LDA predicts that Hf2Zr3NbN6 (P3m1) has an electronic DOS in a window of about ±0.4 eV centered on the Fermi energy of 0.295 states/eV per atom.